Task: estimate the rev-vdW-DF2//r2SCAN+rVV10 result for tetrakis(ethylmethylamido)hafnium adsorbed on a full inhibitor layer of bis(dimethylamino)dimethylsilane (bound by SiMe2(NMe2)2 + H* → SiC4H12N* + C2H7N; 2.1 per nm²), less one molecule per cell, on amorphous SiO2 with 4.1 OH/nm² (1.45 nm² supercell) (remark: not checked against measurements; one patch of a glass that a learned potential made; the reference layer relaxed to a lower form; the slab has a lower form).
Answer: molecular E_ads, negative for exothermic adsorption -0.85 eV

Q: What does HISS give for niobium substituting for silicon (Nb(Si)) in 4H-silicon carbide (quasi-cubic Si site, spin moment 0 μB in charge state +1 and 1 μB in charge state 0) (remark: such barriers missed their lab check, and real ones can be far lower)?
A: The Marcus barrier for electron capture in charge state +1 is 0.64 eV, the Eb,p (classical, CC diagram, q = 0 before capture) is 2.30 eV and the non-radiative hole-capture barrier by Marcus theory, starting from charge state 0 is 2.27 eV.

Task: estimate the r2SCAN ΔSCF result for an O atom (neighbours Ga at 1.86 Å (which has 5 O), In at 2.24 Å (5 O), In at 2.26 Å (5 O), In at 2.36 Å (6 O); 2.53 Å from the defect) at an O vacancy holding one H (charge +1; as H on metal; the missing O was bonded to 1 In and 2 Ga; nearest metals Ga at 1.9 Å, In at 2.0 Å, Ga at 2.9 Å, In at 3.1 Å and Zn at 3.3 Å) in a-InGaZnO (In:Ga:Zn = 1:2:1) (remark: not checked against measurements; a learned potential made the glass; includes a lasting rearrangement of the glass; without the cell's charged background, about 0.2 eV higher per unit of positive charge).
Answer: O 1s BE shift vs. mean O BE of the defect-free film -0.14 eV

Q: What does DFT (LDA) give for a bilayer of GaSe-type In2SSe (Se-In-In-S from the bottom) on InSe in AbbA AccA stacking (sites lettered from the bottom, anions in capitals, strained to a common lattice) (remark: not checked against measurements)?
A: The energy relative to AbbA BaaB stacking is 72.46 meV per unit cell, the vdW gap d_vdW (atomic plane to atomic plane) is 3.684 angstrom and the potential step (top vacuum minus bottom vacuum) is -201.4 mV.